Simulation summary

Calculations on SiCl3F* → SiCl2F* + Cl* on the Si-terminated tetragonal WSi2(112) surface with RPBE//rev-vdW-DF2 (remark: DFT didn't follow the whole path; the saddle is mainly another motion than the bond's breaking) yield an ETS − E(gas-phase reactant) of 0.86 eV.
Calculations on a Zn atom (bonded to 4 O; 2.50 Å from the defect) at interstitial H (charge -1; as a hydroxyl; nearest metals Ga at 2.4 Å, Zn at 2.5 Å, Zn at 2.5 Å, Zn at 2.6 Å and Zn at 3.0 Å) in amorphous gallium zinc oxide with an atomic Ga:Zn ratio of 1:5 with DFT (r2SCAN) (remark: not checked against measurements; a learned potential made the glass; it may ionize in a larger cell; metals trap two of the electrons, and in HSE06 such forms are almost never as stable as charge +1; includes a lasting rearrangement of the glass; without the cell's charged background, about 0.2 eV higher per unit of positive charge; with the core hole its sign may differ) yield an initial-state contribution to the Zn 1s binding energy shift from the average over Zn atoms in the defect-free film of -0.51 eV and a defect-induced initial-state shift in the Zn 1s binding energy of the same atom of -0.23 eV.
With B3LYP-D4/C-PCM, we obtain for the intermediate in the aqueous cleavage of the Si-H bond of Si(SiH3)2F-H (a cluster model of silicon) by water (3 further explicit waters, in pure water, associative path; at this point: adduct) a Si(central)–H(leaving) bond length of 1.488 angstrom, a d(Si–O) of the new bond of 1.912 angstrom and a bond angle between the newly attached and departing groups of 85 °.
Calculations on one CO2 molecule in a-SiO2 after densification (at one cell's lowest site, centred 2.01 Å from the nearest atom of the undisturbed glass, closest contact C to O 2.47 Å) with rev-vdW-DF2 on r2SCAN+rVV10 geometries (remark: not checked against measurements; the glass is a bond-switching model) yield a solution energy (relative to the free gas, negative if bound) of 0.41 eV.
Calculations on CaHg2 (P6/mmm) (r2SCAN structure) with r2SCAN + Boltzmann transport with a constant relaxation time (remark: this method missed its lab check on Hall coefficients for a constant mean free path) yield an ordinary RH at 295 K (H ∥ a, low-field limit, negative if electron-like) of 1.11 ×10⁻¹⁰ m³/C, a low-field ordinary Hall coefficient RH at 295 K for B ∥ c of 15.0 ×10⁻¹⁰ m³/C and an ordinary ⟨RH⟩ (295 K, B → 0, orientation average) of 5.74 ×10⁻¹⁰ m³/C.
Calculations on an O atom (bonded to 3 In and 1 Zn; 3.87 Å from the defect) at an O vacancy (charge 0; the missing O was bonded to 3 In and 1 Ga; nearest metals In at 1.4 Å, Ga at 2.1 Å, In at 2.3 Å, In at 2.6 Å and Zn at 3.3 Å) in In-Ga-Zn oxide (amorphous, 3:2:1 metal atomic ratio) with HSE06 on r2SCAN geometries (remark: such values missed their lab check; a learned potential made the glass; it may ionize in a larger cell) yield a ¹⁷O NMR quadrupolar coupling parameter C_Q of 4.09 MHz.
Calculations on Hf0.5Zr0.5O2 in the centrosymmetric, antipolar orthorhombic Pbca structure (clamped to the polar phase's (001) plane at -1% biaxial strain, in its own lowest orientation, one quasi-random Hf16Zr16O64 cell) with DFT (PBEsol) (remark: not checked against measurements) yield a minimum pseudocubic lattice parameter of 4.984 angstrom, an intermediate pseudocubic lattice parameter of 5.082 angstrom and a longest edge of the pseudocubic cell of 5.190 angstrom.
With PBE0-D3(BJ)//ωB97X-D3(BJ), we obtain for the gas-phase dissociative ionization e⁻ + TiClBr → TiBr + Cl⁺ + 2 e⁻ (remark: not checked against measurements) a thermochemical threshold at 0 K of 17.91 eV.
With r2SCAN-D4//ωB97X-D3(BJ), we obtain for the gas-phase silylation SiHCl3 + SiHCl3 → Si2Cl6 + H2 (remark: not checked against measurements) a reaction enthalpy ΔHr (298 K) of 8.4 kJ mol⁻¹.
With r2SCAN-D4/SMD//B3LYP-D4 with no outer waters, we obtain for the aqueous conversion of [Cu(C4H5NO4)(H2O)]⁻ (distorted T-shaped, singlet, ligand bound by 1 amine N and 1 carboxyl O) to [Cu(C4H6NO4)(OH)]⁻ (linear, singlet, ligand bound by 1 carboxyl O, protonated at amine N) (balanced by liquid water; ligand, in any protonation state: iminodiacetate) (remark: not checked against measurements) a ΔG°(25 °C) of 8.9 kJ mol⁻¹.
Calculations on aqueous [HfCl2(OH)4]²⁻ (octahedral, singlet) with ωB97M-V/SMD//B3LYP-D4 with 12 explicit outer waters yield a total IAO charge of the explicit outer hydration shell of -0.49 e.
Calculations on the gas-phase reaction ZnH(nPr) → ZnH2 + propene with CCSD(T)//PBE0-D3(BJ) (remark: not checked against measurements) yield a Δ‡H at 298 K (one step) of 173.3 kJ mol⁻¹.
Calculations on an adlayer of AlCl on Al/Ir-terminated IrAl(110) (1.02 nm² cell) with rev-vdW-DF2 yield a surface work function at 1.0 adsorbates/nm² of 5.47 eV, a Δq_Bader per adsorbate (mean, negative for electron gain) at 1.0 nm⁻² of 1.12 e, a surface work function at 2.9 adsorbates/nm² of 5.78 eV, a Δq_Bader per adsorbate (mean, negative for electron gain) at 2.9 nm⁻² of 1.12 e, a surface work function at 3.9 adsorbates/nm² of 5.89 eV and a Δq_Bader per adsorbate (mean, negative for electron gain) at 3.9 nm⁻² of 1.12 e.
With hybrid DFT (HSE06), we obtain for an oxygen-site vacancy complexed with nitrogen incorporated on the oxygen sublattice (V(O)–N(O)) in hafnon (HfSiO4) (charge +2, spin 1/2, about Cs symmetry, nucleus: Si with 3 O at 1.63 Å and 1 N at 1.77 Å, 1.77 Å from the atom with the most spin) (remark: the isotropic part lacks core polarization) a ²⁹Si HFC Axx (principal value of smallest magnitude) of 30.1 MHz, a middle principal silicon-29 HFC value by magnitude of 31.1 MHz and a largest-magnitude principal value of the ²⁹Si hyperfine tensor of 33.5 MHz.
With HISS, we obtain for sulfur incorporated on the silicon sublattice (S(Si)) in zinc-blende Si0.5Ge0.5 (F-43m) (an ordered alloy, net spin 1 μB at charge +1 and 0 μB at charge 0) (remark: such barriers missed their lab check, and real ones can be far lower) a non-radiative electron-capture barrier by Marcus theory, starting from charge state +1 of 0.76 eV.
Calculations on the carbon interstitial (C(i)) in diamond-cubic Ge (net spin 0 μB at charge 0 and 1 μB at charge -1) with DFT (r2SCAN) (remark: the spin is unsure) yield a ΔQ in the one-dimensional configuration coordinate diagram (0/-1) of 8.88 amu^½ Å and a maximum atomic displacement between charge states 0 and -1 of 0.69 angstrom.
With HSE06//r2SCAN+rVV10, we obtain for the removal of one surface atom as CH2(g) on H-covered diamond(100) at 19.8 H atoms/nm², starting from the clean (2×1) symmetric-dimer surface (1.01 nm² cell) (remark: not checked against measurements; a rebuilt layer, which a real surface needn't reach; an upper bound; r2SCAN+rVV10's magnetism here may be an artefact) an energy required for removal at the least strongly held site found, any ligands being taken from the surface of 6.20 eV.
Calculations on monoclinic (P21/c) ZrO2 with Mg on 3.12% of the cation sites and Nb on 6.25% of the cation sites (stress-free, one quasi-random Zr29Nb2MgO64 cell) with DFT (r2SCAN) (remark: not checked against measurements) yield a mean electronic dielectric constant of 4.91.
Calculations on the reaction [RuCl2(CO)3]2(g) + 8 SiHCl3(g) → Ru2Si3(s) + 5 SiCl4(g) + 6 CO(g) + 8 HCl(g) with CCSD(T) with measured sublimation enthalpies and rev-vdW-DF2's formation energy of the solid yield an enthalpy change of the reaction at 298 K of 3.77 eV.
Calculations on cleavage of iodine from surface-bound Al(CH3)2I, with Al(CH3)2 and I both staying adsorbed, on Al3Ti(110) terminated by aluminum with RPBE//rev-vdW-DF2 (remark: this method puts whole depositions too far uphill; an adsorbate has partly split) yield a reaction energy at infinite separation of the adsorbed species of -0.19 eV.
Calculations on the reaction O-H* + Ru(EtCp)2 → O-Ru(EtCp)* + EtCpH (Ru(EtCp)2 = bis(ethylcyclopentadienyl)ruthenium) at a full inhibitor layer of aniline (bound by aniline + OH* → C6H6N* + H2O; 3.9 per nm²), less one molecule per cell, on amorphous Ta2O5 with 4.7 OH per nm² (1.27 nm² cell, gas at 10 Pa) with transition-state theory on HSE06-D3(BJ)//r2SCAN+rVV10 (remark: not checked against measurements; one patch of a glass that a learned potential made; the slab has a lower form; with estimated vibrations) yield an Arrhenius activation energy for desorption of the gaseous product at 250 °C of 1.55 eV and a base-10 logarithm of the product desorption rate constant in s⁻¹ at 250 °C of 4.7.
With HSE06 on r2SCAN geometries, we obtain for an In atom (bonded to 5 O at 2.05 to 2.23 Å) in amorphous In-Zn oxide (In:Zn = 1:2) (defect-free, quenched sample 1) (remark: such values missed their lab check, which had only other elements; a learned potential made the glass) a QCC C_Q for In-115 of 125 MHz.
With PBEsol on r2SCAN geometries, we obtain for nickel diffusion by exchange with a vacancy in TiB2 (P6/mmm) (on Ti's site, paired with a vacancy of Ti) (remark: not checked against measurements; may not be converged with the cell's size) a solute–vacancy binding energy (positive = attractive) of 0.11 eV.
With DFT (PBEsol), we obtain for a single Au adatom on bare cubic TaN(100), distorted (unreacted with the surface) (remark: the same calculation in r2SCAN+rVV10 missed its lab check; a soft, vacancy-free slab, unlike the real crystal) a single-atom adsorption strength relative to the gas-phase atom (higher = more strongly bound) of 3.07 eV.
Calculations on Co adsorbed on a freestanding phosphorene monolayer with rev-vdW-DF2 yield a favored charge state with the Fermi energy at the gap centre of 0.00 e.
Calculations on a gallium-site vacancy complexed with fluorine incorporated on the oxygen sublattice (V(Ga)–F(O)) in beta-Ga2O3 (in its lowest form at each charge) with hybrid DFT (HSE06) (remark: not checked against measurements) yield a ΔEf (q = -2, EF = E_VBM) at a hydrostatic volume change ΔV/V0 = -1.5% of -19 meV, a ΔEf (q = -2, EF = E_VBM) at a hydrostatic volume change ΔV/V0 = +1.5% of -1 meV, a formation enthalpy change of the defect in charge state -2 with -2% equibiaxial strain in the (001) plane, Fermi energy at the valence-band edge of -375 meV, a formation enthalpy change of the defect in charge state -2 with +2% equibiaxial strain in the (001) plane, Fermi energy at the valence-band edge of 66 meV, a ΔEf (q = -2, EF = E_VBM) at -1% strain under uniaxial stress along [100] of 58 meV and a ΔEf (q = -2, EF = E_VBM) at +1% strain under uniaxial stress along [100] of -67 meV.
With r2SCAN+rVV10, we obtain for a free-standing (010) film of 8 cation layers cut from non-polar orthorhombic (Pbcn) ZrO2 (indexed on a 5.0 × 5.6 × 5.2 Å cell, bare) (remark: not checked against measurements; the Pbcn crystal isn't quite a minimum; the film left that phase as it relaxed, and what it became depends on the search) an average net cation charge from Bader analysis in cation layer 1 from the surface, mean of both surfaces of 2.60 e, an average net cation charge from Bader analysis in cation layer 2 from the surface, mean of both surfaces of 2.67 e, an average net cation charge from Bader analysis in cation layer 3 from the surface, mean of both surfaces of 2.68 e and an average net cation charge from Bader analysis in cation layer 4 from the surface, mean of both surfaces of 2.68 e.
With DFT (PBEsol), we obtain for the Σ33 (225)[1-10] symmetric tilt grain boundary in CsCl-type NiAl (remark: not checked against measurements; a lower structure may exist; may depend on the cell's size) a grain-boundary energy, γGB of 0.956 J/m².
With RPBE//r2SCAN+rVV10, we obtain for the reaction H* + H* → H2(g) (recombinative desorption) at two neighbouring atoms of a step's edge (Si-H and Si-H) on 4H-SiC(000-1) with bilayer steps and an adsorbed H layer (2.62 nm² cell) (remark: not checked against measurements; a structure isn't fully relaxed; its electronic state is in doubt) a net reaction energy to the desorbed, separated products of 2.79 eV and an energy required to desorb the gaseous product of -0.03 eV.
With HSE06-D3(BJ)//r2SCAN+rVV10, we obtain for MoOF4 adsorbed on Si(100)-(2×1), with one H on each dimer atom (1.18 nm² cell) (remark: not checked against measurements; an electron probably moves on adsorption) an energy change on adsorption of the intact molecule (negative if bound) of -0.55 eV.
With DFT (r2SCAN), we obtain for ZnInGaO4 (R3m) (ordered model) an on-site IFC of In (softest axis) of 10.2 eV/Å², an intermediate principal on-site spring constant k_mid of indium of 19.5 eV/Å² and a largest eigenvalue of the on-site force-constant matrix of In of 19.5 eV/Å².
Calculations on an ordered monolayer of the thiol C4H10S (R-SH → RS* + ½ H2, R = butyl) on (111) face of bare iridium with rev-vdW-DF2 (remark: not checked against measurements; a thicker slab probably binds a little more strongly; a small difference, which magnifies errors) yield a reaction energy ΔEr per molecule inserted into the monolayer (from 3.93 to 4.49 molecules/nm², negative if downhill) of -1.6 eV and a reaction energy ΔEr per molecule inserted into the monolayer (from 4.49 to 5.24 molecules/nm², negative if downhill) of -1.3 eV.